Computed values

compound & system & functional & energy separation of the two lowest-lying electronic configurations found at an internuclear distance of 0.25 Å [eV] & energy separation of the two lowest-lying electronic configurations found at an internuclear distance of 0.35 Å [eV] & energy separation of the two lowest-lying electronic configurations found at an internuclear distance of 0.5 Å [eV] & energy separation of the two lowest-lying electronic configurations found at an internuclear distance of 0.6 Å [eV] & energy separation of the two lowest-lying electronic configurations found at an internuclear distance of 0.7 Å [eV] & energy separation of the two lowest-lying electronic configurations found at an internuclear distance of 0.8 Å [eV] \\
\hline
silicon–barium neutral-atom pair in isolation & best candidate found for the electronic ground state & scalar-relativistic r2SCAN & 0.12 & 0.65 & 0.15 & 0.01 & 0.53 & 0.75 \\